DFT results

Task: estimate the r²SCAN molecular dynamics result for one impact of a neutral 50 eV Ar atom on clean MgO(100) (normally incident, impact parameters 0.62 Å (O, at the top) and 1.48 Å (Mg, at the top), 0 K, depth zero at the highest host atom, positive inward, negative outward) (remark: one trajectory, not a mean).
Answer: instantaneous projectile kinetic energy (t = 0.8 fs) 50.04 eV, instantaneous projectile kinetic energy (t = 5 fs) 50.02 eV, instantaneous projectile kinetic energy (t = 9.2 fs) 49.61 eV, instantaneous projectile kinetic energy (t = 13.4 fs) 46.56 eV, instantaneous projectile kinetic energy (t = 18 fs) 34.14 eV and instantaneous projectile kinetic energy (t = 20.1 fs) 26.71 eV

Task: estimate the r²SCAN molecular dynamics result for one impact of a neutral 50 eV Xe atom on fluorinated (-111)-oriented surface of monoclinic-phase HfO2 with fluorine at 18.3 atoms per square nanometre (incidence ⊥ surface, F 1.14 Å off the incident axis at height 1.0 Å, Hf 1.30 Å off it at depth 0.5 Å, slab T = 0 K, depth from the top host atom (+ below, − above)) (remark: one trajectory, not a mean).
Answer: instantaneous projectile kinetic energy (t = 49.6 fs) 16.30 eV, instantaneous projectile kinetic energy (t = 53.7 fs) 12.81 eV, instantaneous projectile kinetic energy (t = 113.8 fs) 0.64 eV, instantaneous projectile kinetic energy (t = 221.5 fs) 2.82 eV, instantaneous projectile kinetic energy (t = 310.7 fs) 3.21 eV and instantaneous projectile kinetic energy (t = 370.5 fs) 3.18 eV